Simulation summary

1. β-Si3N4(10-10) (NH2: 4.5 nm⁻², NH: 4.5 nm⁻²), band of the symmetric N-H stretch of hydrogen-bonded NH2 bonded to Si (one mode per cell) at the reacting site after the step N-H* + SiMe3(NMe2) → N-SiMe3* + HNMe2, simulation cell of 1.3 nm²: r²SCAN+rVV10 (remark: not checked against measurements; the product may have lower forms) integrated IR absorption intensity per cell, polarised along the surface normal 4.0 km/mol